First-principles data

PBEsol ΔSCF on r2SCAN+rVV10 geometries gives a surface Mo atom (bonded to H and 10 Mo; level with the adsorbate-free surface's top heavy atom; one of 2 alike) beside reacted MeOH (split into CH3O (on Mo) and H (on Mo)) on bare Mo(110) (coverage 0.89 per nm²) (remark: other products may be lower) a Mo 3d5/2 BE (vs. E_F, one-point calibration to experiment) of 227.64 eV and a Mo 3d5/2 core-level shift with respect to the substrate line of -0.25 eV.